First-principles data

[GLLB-SC] Cs4Au2AsP (Amm2), -0.8% uniaxial strain along [100]: hole effective mass (harmonic mean over directions) = 1.192 m0
[r2SCAN] sphalerite ZnTe, +1.12% shear deformation between [110] and [001]: hole effective mass (harmonic mean over directions) = 0.226 m0, total energy per atom referenced to zero strain = 0.394 meV atom⁻¹, shear stress = 0.388 GPa [experiment: unstrained ZnTe (F-43m): hole mass = 0.6 m_e (300 K)]
[r2SCAN] ordered Ga₀.₂Al₀.₈As (I4̄m2): hole effective mass (harmonic mean over directions) = 0.241 m0
[PBEsol] BeMg3S2Se2 (R3m): hole effective mass (harmonic mean over directions) = 0.572 m0
[rev-vdW-DF2] Hg₃GeO₄ (P1), +0.75% (100) biaxial strain (remark: doubtful): hole effective mass (harmonic mean over directions) = 1.150 m0
[r2SCAN] cesium rubidium mercury antimonide Cs₂Rb₂HgSb₂ (R3̄m), -1% (0001) biaxial strain: hole effective mass (harmonic mean over directions) = 1.261 m0, total energy per atom referenced to zero strain = 0.826 meV atom⁻¹, average in-plane stress (tensile positive) = -0.230 GPa
[r²SCAN+D3(BJ)] C₄H₅I₃O₃ (P1̄), at p = 6 GPa (remark: doubtful): hole effective mass (harmonic mean over directions) = 1.722 m0
[r²SCAN+D3(BJ)] Bi3InSe6 (R-3m), R-3m order with 17% unlike pairs: hole effective mass (harmonic mean over directions) = 0.467 m0, total energy with respect to the R3m-ordered phase = 0.330 meV atom⁻¹
[PBEsol] Zn₄P₆N₁₂S (I4̄3m), under uniaxial strain of -1.5% in the [111] direction (remark: doubtful): hole effective mass (harmonic mean over directions) = 1.900 m0
[WC] Mg3TeSe2 (Immm), +1% biaxial strain in the (010) plane: hole effective mass (harmonic mean over directions) = 0.487 m0, total energy per atom referenced to zero strain = 1.894 meV atom⁻¹, average in-plane stress (tensile positive) = 1.278 GPa
[HSE06+D3] C₆H₄N₂O₄ (P2₁/c) (remark: doubtful): hole effective mass (harmonic mean over directions) = 5.194 m0
[r2SCAN] Mg2CdZnSe4 (Cm): hole effective mass (harmonic mean over directions) = 0.394 m0
[MS1] Ba₅P₂OSe (P4/mmm): hole effective mass (harmonic mean over directions) = 0.418 m0
[vdW-DF-cx] Pb4Zn2S3Se3 (C2/m) (remark: doubtful: the gap is so narrow that the bands may be inverted): hole effective mass (harmonic mean over directions) = 0.199 m0
[SCAN+rVV10] ScOI (C2/m): hole effective mass (harmonic mean over directions) = 0.710 m0
[PBEsol] intermetallic YCoZn₄ (F4̄3m), at p = 2.5 GPa: hole effective mass (harmonic mean over directions) = 0.185 m0
[r2SCAN] GaAl4PAs4 (R3m), on the lattice of InAl4PAs4: hole effective mass (harmonic mean over directions) = 0.241 m0
[PBEsol] Cd₅HgSSe₅ (P3m1) (remark: doubtful: the gap is so narrow that the bands may be inverted): hole effective mass (harmonic mean over directions) = 0.083 m0
[r2SCAN] lead bismuth niobium oxide Pb₂BiNbO₆ (C2/m): hole effective mass (harmonic mean over directions) = 0.488 m0
[optB88-vdW] Cs3TaSe4 (I-42m): hole effective mass (harmonic mean over directions) = 2.093 m0
[LAK] Yb2O2S (P-3m1), at 3 GPa (remark: 4f levels left out): hole effective mass (harmonic mean over directions) = 0.996 m0
[r²SCAN-L] BaLiSeF (P4/nmm): hole effective mass (harmonic mean over directions) = 0.979 m0
[PBEsol] Mg4Mo3WN8 (Imm2), -1% biaxial strain in the (001) plane: hole effective mass (harmonic mean over directions) = 0.384 m0, total energy per atom referenced to zero strain = 3.777 meV atom⁻¹, average in-plane stress (tensile positive) = -6.190 GPa
[r2SCAN] ordered In₀.₄Ga₀.₆P (Cm): hole effective mass (harmonic mean over directions) = 0.225 m0
[LDA] Y2ScAlO6 (R-3): hole effective mass (harmonic mean over directions) = 0.957 m0
[rVV10] C₆H₆N₂O₂Te (P1̄), at p = 2 GPa (remark: doubtful): hole effective mass (harmonic mean over directions) = 1.844 m0
[rVV10] COTe (R3m), at p = 2 GPa: hole effective mass (harmonic mean over directions) = 1.121 m0
[PBEsol] ordered Hf₀.₅Zr₀.₅Mo₂O₈ (C2/m) (remark: doubtful): hole effective mass (harmonic mean over directions) = 2.079 m0
[r²SCAN+rVV10] C₁₂H₂₈NiP₂Se₄ (P2₁/c), at p = 1.5 GPa (remark: doubtful): hole effective mass (harmonic mean over directions) = 7.456 m0
[r2SCAN] beryllium zinc sulfide Be₂Zn₃S₅ (R3m): hole effective mass (harmonic mean over directions) = 0.521 m0
[PBEsol] palmierite-type Sr₃V₂O₈, biaxially strained by +3% in the (0001) plane, cell otherwise fixed (remark: doubtful): hole effective mass (harmonic mean over directions) = 2.196 m0
[r2SCAN] lanthanum lutetium vanadium oxide LaLuV₂O₈ (I4̄m2), biaxially strained by -2.4% in the (100) plane, cell otherwise fixed (remark: doubtful): hole effective mass (harmonic mean over directions) = 1.492 m0